Q: What does r2SCAN+rVV10 give for a CuAl$_{2}$ (101)/Ca$_{3}$SnO (100) stack?
A: The smallest cross-interface atomic separation is 1.81 Å and the interfacial dipole is 2.67 eV.

Task: estimate the r2SCAN+rVV10 result for I4/mmm WSi2(001) on I4/mmm Ca2ZnN2(001).
Answer: smallest cross-interface atomic separation 1.76 Å and interfacial dipole 2.77 eV

Q: What does r2SCAN+rVV10 give for a Ti$_{5}$Si$_{3}$ (10$\bar{1}$1)/NaInSe$_{2}$ (01$\bar{1}$2) stack?
A: The smallest cross-interface atomic separation is 2.44 Å and the interfacial dipole is -1.47 eV.

Q: What does r2SCAN+rVV10 give for a MoSi$_{2}$ (001)/TaN (11$\bar{2}$0) (P$\bar{6}$2m) stack?
A: The smallest cross-interface atomic separation is 1.75 Å.